First-principles data

Sr2CaO3 (Fddd); r²SCAN; G-modulus 65 GPa; Young's modulus of elasticity 159 GPa
SrLaHfTaO7 (Imma); r²SCAN; G-modulus 97 GPa; Young's modulus of elasticity 244 GPa